1. MnFe2Al3 (space group P4/mmm): PET-OMat-S (machine-learned potential) atomic volume 12 Å^3/atom
2. ordered LaBr2I0.5Cl0.5 (space group Amm2), pressure: 2 GPa: DD-RSH-CAM+SOC computed band-gap energy 3.8 eV
3. ZnSiO3 (space group Ibam): RS-DDH computed smallest direct gap 7.599 eV
4. Ta2NiAl3 (space group P6_3/mmc): PET-OMat-S (machine-learned potential) (remark: without LO-TO splitting) highest optical phonon frequency at Γ 532 cm^-1